DFT results

Formula & Space group & Method & Result & experiment \\
\hline
Li2CuGa & P4/nmm & r2SCAN meta-GGA & D_calc 4.44 g/cc; decomposition energy ΔEd (compound minus competing phases) 15 meV atom⁻¹; E_coh per atom 2.71 eV per atom; D(EF) 0.28 per eV per atom & - \\
double perovskite Ca2CoTaO6 & - & DFT (PBE) & D_calc 6.13 g/cc; decomposition energy ΔEd (compound minus competing phases) 39 meV atom⁻¹; E_coh per atom 6.09 eV per atom & - \\
tetragonal Ti2OsIrCu & I4mm, No. 107 & DFT (PBE) & D_calc 12.46 g/cc; E_coh per atom 6.51 eV per atom; D(EF) 0.17 per eV per atom & - \\
CrO(OH) & Pmn21 & r2SCAN+U & D_calc 4.51 g/cc; decomposition energy ΔEd (compound minus competing phases) -27 meV atom⁻¹ & CrO(OH) (bracewellite, Pnma): density = 4.286 g/cm³ (X-ray density) \\
orthorhombic LiYZrO4 & Cmc21, No. 36 & r2SCAN meta-GGA & D_calc 5.03 g/cc; E_coh per atom 6.62 eV per atom & - \\
monoclinic Mn2ScO4H & P2/c, No. 13 & r2SCAN+rVV10 & D_calc 4.04 g/cc; decomposition energy ΔEd (compound minus competing phases) 37 meV atom⁻¹; E_coh per atom 5.47 eV per atom & - \\
monoclinic chlorine nitrate & P21/m, No. 11 & r2SCAN+D4 & D_calc 1.93 g/cc; decomposition energy ΔEd (compound minus competing phases) 70 meV atom⁻¹ & - \\
rhombohedral Sr3Pt17Au5 & R-3m, No. 166 & r2SCAN meta-GGA & D_calc 16.27 g/cc; decomposition energy ΔEd (compound minus competing phases) 66 meV atom⁻¹; E_coh per atom 5.13 eV per atom; D(EF) 0.56 per eV per atom & - \\
cubic titanium monoselenide & Pm-3m, No. 221 & DFT (PBE) & D_calc 6.41 g/cc; decomposition energy ΔEd (compound minus competing phases) 295 meV atom⁻¹; E_coh per atom 4.80 eV per atom; D(EF) 0.42 per eV per atom & - \\
La2NiO4 & I4/mmm & r2SCAN meta-GGA & D_calc 7.09 g/cc; decomposition energy ΔEd (compound minus competing phases) -1 meV atom⁻¹; E_coh per atom 6.38 eV per atom & La2NiO4 (Fmmm): density = 7.02 g/cm³ (powder, 298 K, from literature cell parameters, X-ray density) \\
orthorhombic Ag2MgFe2S5 & Cmc21, No. 36 & r2SCAN meta-GGA & D_calc 4.01 g/cc; decomposition energy ΔEd (compound minus competing phases) 31 meV atom⁻¹; E_coh per atom 3.81 eV per atom & - \\
Pb4MnTe5 & P-3m1 & r2SCAN meta-GGA & D_calc 7.69 g/cc; decomposition energy ΔEd (compound minus competing phases) 44 meV atom⁻¹; E_coh per atom 3.06 eV per atom & - \\
tetragonal TlAc2CuSe4 & I-42d, No. 122 & r2SCAN+rVV10 & D_calc 7.68 g/cc; E_coh per atom 4.70 eV per atom & - \\
monoclinic Cr3VCl8 & C2/m, No. 12 & r2SCAN+rVV10 & D_calc 3.09 g/cc; decomposition energy ΔEd (compound minus competing phases) 12 meV atom⁻¹; E_coh per atom 3.74 eV per atom & - \\
orthorhombic sodium chromate & Cmcm, No. 63 & r2SCAN meta-GGA & D_calc 2.84 g/cc; decomposition energy ΔEd (compound minus competing phases) -139 meV atom⁻¹; E_coh per atom 4.49 eV per atom & density = 2.72 g/cm³, cohesive energy = 2950.1 kJ/mol (298 K) \\
triclinic La2NiCrO6 & P-1, No. 2 & r2SCAN+U & D_calc 6.85 g/cc & - \\